Computed values

| compound | symmetry | case | theory | remark | result |
|---|---|---|---|---|---|
| single Ca atom on freestanding pristine monolayer 1H-WSe$_2$ | - | - | rev-vdW-DF2 on r2SCAN+rVV10 geometries | not checked against measurements | barrier to pass through the sheet from where it lands 4.34 eV |
| a-MoO$_3$ (4.1 OH/nm², model of Mo native oxide) vs. a-SiO$_2$ (4.1 OH/nm²) | - | initial uptake of (ethylcyclopentadienyl)(pyrrolyl)ruthenium with no inhibitor, under 10 Pa of precursor | transition-state theory on rev-vdW-DF2//r2SCAN+rVV10 (no better than guessing on published processes) | this method missed its lab check on sticking probabilities; first steps on ideal surfaces, not a film's selectivity; one patch of a glass that a learned potential made; the limits are for a further step that takes 1 s or no time; the slab has a lower form; this approach missed its lab check on selectivity; uptake on SiO2 is rough; uptake on oxidised Mo is rough | lower limit of log10 of the uptake rate on oxidised Mo over that on SiO2 (150 °C) 0.0; upper limit of log10 of the uptake rate on oxidised Mo over that on SiO2 (150 °C) 6.9 |
| interstitial H near the SiO$_2$/Si(110) interface | - | Δz = 0.1 Å into Si from interface 2, 2 Si bonded in the +1 state, 1 Si in the -1 state | hybrid DFT (HSE06) | one site in one model | net spin moment (charge state -1) 0.00 μB; length of the H atom's shortest bond, to Si (charge state -1) 1.521 Å; intrinsic atomic orbital (IAO) charge of the H atom (charge state -1) -0.17 e |
| In3AlAs4 | P-43m | Si on As's site, an ordered alloy, with the pure elements as reservoirs | r2SCAN+rVV10 with HSE06 band edges | not checked against measurements | formation energy with Fermi level in mid gap 1.78 eV; most stable charge with Fermi level in mid gap -1 e |
| clean TiN (100) facet | - | reaction HfCp2Me2 → Hf(C5H5)2Me* + Me* (HfCp2Me2 = bis(cyclopentadienyl)dimethylhafnium), A = 1.16 nm² per cell | optB88-vdW//r2SCAN+rVV10 | r2SCAN+rVV10 missed its lab check on barriers | activation barrier (from the adsorbed state) 1.07 eV; transition-state energy (relative to the separated reactants) 0.08 eV |
| 3C-silicon carbide | - | Ti interstitial, defects of charge +4 at 1 × 10²⁰ cm⁻³, no scattering by free electrons or holes | HSE06 (partly with r2SCAN force constants) + T-matrix and Boltzmann transport | the same calculation in r2SCAN missed its lab check on dopants that give free carriers; the defect's scattering is probably a little low; from a small supercell, whose images affect the defect strongly | mean phonon-defect scattering rate from the force-constant change alone (2 THz) 0.11 ns⁻¹; mean phonon-defect scattering rate from the force-constant change alone (3 THz) 0.69 ns⁻¹; mean phonon-defect scattering rate from the force-constant change alone (4 THz) 2.7 ns⁻¹; mean phonon-defect scattering rate from the force-constant change alone (6 THz) 21 ns⁻¹; mean phonon-defect scattering rate from the force-constant change alone (8 THz) 170 ns⁻¹; mean phonon-defect scattering rate from the force-constant change alone (12 THz) 220 ns⁻¹ |
| wurtzite-type AlN with calcium substituted on 16.7% and vanadium on 8.33% of the cation sites | - | σ = 0, monodomain, single SQS configuration, Al$_{36}$Ca$_8$V$_4$N$_{48}$ | r2SCAN+rVV10 | this method missed its lab check | piezoelectric constant d33 8.6 pm/V; piezoelectric constant d31 -3.5 pm/V; piezoelectric constant d15 -4.7 pm/V; piezoelectric constant d33,f of a clamped film (along c) 5.63 pm/V |
| polar orthorhombic hafnia | No. 29 | hafnium–oxygen divacancy (V$_\text{Hf}$–V$_\text{O}$), charge -1, spin 1/2, on the O site with 3 Hf at a mean 2.10 Å, about C1 symmetry, nucleus: O with 3 Hf at 2.03 to 2.14 Å, 2.72 Å from the atom with the most spin | r2SCAN on HSE06 geometries | this charge is never the stable one; the electron may be partly the host's own; in a test radical the isotropic part was over 25% off the all-electron value | isotropic ¹⁷O hyperfine coupling a -4.71 MHz; axial ¹⁷O hyperfine coupling b (A∥ = a + 2b) -3.74 MHz |
| SiHI$_2$* -> SiI$_2$* + H* on PtSi(011) with Si termination, in the b < a < c setting | - | - | harmonic transition-state theory on rev-vdW-DF2 | this method missed its lab check on barriers | log10 of the forward rate constant in s⁻¹ (200 °C) 8.8; log10 of the forward rate constant in s⁻¹ (300 °C) 9.5; log10 of the forward rate constant in s⁻¹ (400 °C) 10.1; log10 of the backward rate constant in s⁻¹ (300 °C, per site at unit coverages) 5.9 |
| Langmuir–Hinshelwood step cyclo[C(CH$_2$CH$_3$)(O)CCHCHCH](a) + O(a) → cyclo[C(CH$_2$CH$_3$)(O)CCCHCH](a) + OH(a) over Ru(10$\bar{1}$5) | - | - | RPBE//rev-vdW-DF2 | - | activation barrier from the separately adsorbed reactants 1.61 eV |
| C-type yttria | - | O monovacancy, charge +1, spin 1/2, about C1 symmetry, nucleus: O with 4 Y at 2.24 to 2.34 Å, 2.31 Å from the atom with the most spin | hybrid DFT (HSE06) | - | isotropic ¹⁷O hyperfine coupling a -7.41 MHz; axial ¹⁷O hyperfine coupling b (A∥ = a + 2b) -1.80 MHz; quadrupole coupling eQVzz/h of ¹⁷O -0.97 MHz; field-gradient asymmetry η 0.61; net spin on the atom (in its Voronoi cell) 0.032 electrons; net s spin on the atom (in its PAW sphere) 0.001 electrons |
| polar orthorhombic (Pca21) Hf0.5Zr0.5O2 with Ca on 3.12% of the cation sites and compensating vacancies on 1.56% of the O sites | - | (001) film at 0% biaxial strain, one quasi-random Zr16Hf15CaO63 cell | r2SCAN+rVV10 | - | volume per cation site 33.68 Å³; mean polar displacement of the anions from their fluorite sites 0.275 Å; mean in-plane stress (positive if tensile) 0.0 GPa |